With HSE, we obtain for monoclinic Mg₂NbN₃ (No. 15) an average volume per atom of 10.2 Å³/atom.